At the r²SCAN+U+rVV10 shifted to the HSE06 gap level, Mg3CoBr8 (R-3m) shows a direct-transition absorption onset at α = 1 × 10⁴ cm⁻¹ of 4.16 eV, a theoretical E_onset − Eg of 0.39 eV, a direct-transition absorption onset at α = 10 × 10⁴ cm⁻¹ of 4.76 eV, a direct optical absorption coefficient α at λ = 589 nm of 0.00 per μm and an ideal solar conversion efficiency of a 0.5 micron thick PV cell without phonon-assisted absorption of 0.0 %.
According to r²SCAN shifted to the HSE06 gap, CuBeF5 (C2/c) has a direct-transition absorption onset at α = 1 × 10⁴ cm⁻¹ of 3.90 eV, a theoretical E_onset − Eg of 0.00 eV, a direct-transition absorption onset at α = 10 × 10⁴ cm⁻¹ of 3.96 eV, a direct optical absorption coefficient α at λ = 589 nm of 0.00 per μm and an ideal solar conversion efficiency of a 0.5 micron thick PV cell without phonon-assisted absorption of 0.1 %.
According to r²SCAN+U shifted to the HSE06 gap, ZnSc2VO6 (P1) has a direct-transition absorption onset at α = 1 × 10⁴ cm⁻¹ of 3.02 eV, a theoretical E_onset − Eg of 0.17 eV, a direct-transition absorption onset at α = 10 × 10⁴ cm⁻¹ of 3.18 eV, a direct optical absorption coefficient α at λ = 589 nm of 0.00 per μm and an ideal solar conversion efficiency of a 0.5 micron thick PV cell without phonon-assisted absorption of 3.0 %.
According to r²SCAN+rVV10 shifted to the HSE06 gap, C7H18Br2N4OPdS (P-1) has a direct-transition absorption onset at α = 1 × 10⁴ cm⁻¹ of 4.18 eV, a theoretical E_onset − Eg of 0.02 eV, a direct-transition absorption onset at α = 10 × 10⁴ cm⁻¹ of 4.35 eV, a direct optical absorption coefficient α at λ = 589 nm of 0.00 per μm and an ideal solar conversion efficiency of a 0.5 micron thick PV cell without phonon-assisted absorption of 0.0 %.